amorphous In-Ga-Zn-O (In:Ga:Zn = 2:3:1), H atom (neighbours Zn at 1.85 Å (which has 5 O), Zn at 1.86 Å (4 O); nearest O at 2.57 and 2.58 Å) with the most spin in its sphere at interstitial H (charge 0; as H on metal; nearest metals Zn at 1.9 Å, Zn at 1.9 Å, In at 2.8 Å, In at 3.0 Å and Ga at 3.2 Å) by LAK on r2SCAN geometries (remark: a learned potential made the glass; this form is never the stable one in HSE06) → isotropic ¹H HFCC 727 MHz, A_min(¹H) (hyperfine principal value of smallest magnitude) 725 MHz, second-strongest principal hyperfine coupling to the hydrogen-1 nucleus 725 MHz, ¹H hyperfine interaction along the principal axis of strongest coupling 729 MHz
rutile TiO2 supercell (8 formula units) with 2 La and 1 Mo substituting for Ti atoms, lowest in energy of the configurations sampled, zero-stress P1 structure, undistorted rutile axes a ≤ b, monodomain at 0 K with strain held fixed by GGA-PBEsol (remark: the same calculation in r2SCAN+rVV10 missed its lab check; the rutile cell is partly reconstructed; the cell is polar, so this may be a frozen ferroelectric's response; undoped rutile TiO2 comes out much too soft) → orientationally averaged static dielectric constant 35.6, static εr (E ∥ a) 40.4, static dielectric constant along b 44.1, static relative permittivity along the c axis 22.2
a-InGaZnO4 model prepared by cooling at 270 K/ps, In atom (bonded to 6 O; 2.87 Å from the defect) at interstitial H (charge -1; as a hydroxyl; nearest metals Zn at 2.5 Å, Ga at 2.8 Å, In at 2.9 Å, Zn at 3.0 Å and Ga at 3.1 Å) by HSE06 on r2SCAN geometries (remark: such values missed their lab check, which had only other elements; a learned potential made the glass; metals trap two of the electrons, and in HSE06 such forms are almost never as stable as charge +1; includes a lasting rearrangement of the glass) → ¹¹⁵In nuclear quadrupole coupling constant (C_Q) 257 MHz
SiH3(NEt2) adsorbed on Si(100)-(2×1), with one H on each dimer atom, 0.85 intact molecules per nm² by r2SCAN+rVV10 → deformation energy of the surface 0.00 eV, deformation energy of the adsorbate 0.05 eV, interaction energy of the strained adsorbate and surface in the distortion/interaction analysis -0.49 eV, nonlocal correlation contribution to the adsorption energy (dispersion) -0.35 eV
rock-salt CTa by GGA-PBEsol → unit cell dimension a 4.4391 angstrom; vs experimental value: a = 4.454 Å (NaCl type, powder, 300 K, X-ray diffraction)
alpha-Al2O3 (space group R-3c), Pt on Al's site, charge +1 by r2SCAN meta-GGA (remark: such values missed their lab check) → average initial-state O 1s core-level shift (CLS, binding-energy scale) from pristine bulk for 3 atoms in the shell 2.0 Å from the defect center, lower in value of the shell's 2 environments 1.26 eV, O 1s BE(defective) − BE(pristine), initial state only, 3-atom mean for the higher-valued of 2 kinds of site at 2.0 Å from the defect centre 1.62 eV, O 1s ΔBE (initial state, defective minus perfect crystal, 3-atom average at 3.2 Å from the defect center) 0.40 eV
amorphous In-Ga-Zn-O (In:Ga:Zn = 1:1:2), O atom (bonded to 1 Ga and 2 Zn; 3.91 Å from the defect) at an O vacancy (charge 0; the missing O was bonded to 1 In, 1 Ga and 2 Zn; nearest metals In at 1.5 Å, Zn at 2.2 Å, Zn at 2.3 Å, Ga at 2.7 Å and Zn at 3.5 Å) by r2SCAN meta-GGA (remark: such values missed their lab check; a learned potential made the glass) → ¹⁷O quadrupole coupling constant (C_Q) 4.84 MHz, electric field gradient asymmetry parameter 0.29
gas-phase dissociation Mo(EtCp)H2 → Mo(EtCp)H + H by PBE0-D3(BJ)//ωB97X-D3(BJ) (remark: not checked against measurements; a ground state's spin is unsure) → bond dissociation energy D_0 2.75 eV
α-cristobalite SiO2(101) with 4.9 × 10^14 cm⁻² single silanols, after adsorbing 0.6 × 10^14 cm⁻² HF, cell area 1.63 nm² by r2SCAN+rVV10 → slab VBM vs. vacuum -8.17 eV, conduction band minimum of the slab relative to vacuum -1.69 eV
polar o-phase (Pca21) Hf0.5Zr0.5O2 (001) film with 6 layers of metal ions and vacuum on both sides, P ∥ c, alt. Hf/Zr planes, Cl⁻ ads. on (+) face, H⁺ ads. on (−) face, 1 each per 26 Å² by r2SCAN on r2SCAN+rVV10 geometries (remark: not checked against measurements) → γ_surf (mean of both faces, relative to the crystal and free HCl at 0 K) 1.2 J m-2, energy measured from the monoclinic (P21/c) bulk and a reservoir of free HCl at 0 K 381.0 meV per cation, polymorph energy of the bulk from which the slab was cut, measured from the monoclinic (P21/c) bulk 55.3 meV per cation
isolated neutral Li–Al diatomic system, pair energy minus the sum of the isolated-atom energies, lowest state found by scalar-relativistic r2SCAN (remark: not checked against measurements) → potential energy of interaction with the atoms 0.25 Å apart 641.9 eV, potential energy of interaction with the atoms 0.3 Å apart 457.6 eV, potential energy of interaction with the atoms 0.35 Å apart 342.3 eV, potential energy of interaction with the atoms 0.4 Å apart 259.8 eV, potential energy of interaction with the atoms 0.45 Å apart 197.4 eV, potential energy of interaction with the atoms 0.5 Å apart 150.3 eV
B2 AlIr (space group Pm-3m, no. 221) by LAK (remark: not checked against measurements) → ρ₀λ figure of merit in the constant-mean-free-path approximation 26.5 ×10⁻¹⁶ Ω m²